SnIn5 in No. 155, +2% equibiaxial strain in (0001) by r²SCAN+rVV10+SOC (remark: doubtful: the k-mesh, or the interpolation on it, may be too coarse) -> electronic density of states near the Fermi level (within about 0.2 eV) 0.480 states/eV per atom
Ge3Sn in P3m1 by PBE -> calculated density 5.183 g/cm^3, average distance from each atom to its closest neighbor 2.568 Å, a 4.208 Å, lattice constant c 14.07 Å, avg. NN distance at the Sn site (4 neighbors) 2.742 Å
In2AsP in No. 115, +1% axial strain in the [001] direction by GFN1-xTB (tight binding) (remark: without LO-TO splitting) -> ω_max(Γ) 325 1/cm
C, atomically thin sheet, biaxially strained in plane by -1% by LDA -> energy relative to the unstrained structure 7.191 meV per atom, avg. in-plane σ2D (tension > 0) -4.538 N/m
ScZnInO4 in R3m by r²SCAN+rVV10 -> directionally averaged hole effective mass (harmonic mean) 2.027 m₀
WMo3S8 in No. 44 by GFN1-xTB (tight binding) (remark: doubtful: it relaxed to a cell whose proportions differ from the given one's by over 8%; without LO-TO splitting) -> ω_max(Γ) 429 1/cm
ZnPbSSe in R3m by r2SCAN -> calculated minimum vertical band gap 1.029 eV
zeta-Mn2N in Pbcn by PBE -> electronic density of states near the Fermi level (within about 0.4 eV) 0.771 states/eV per atom, electron spin polarization in an energy window around EF 4.40 %, maximum spin magnetic moment on a single atom 1.872 μB; vs experiment: ordered moment 1.6 μB (orthorhombic, for Mn, 120 K)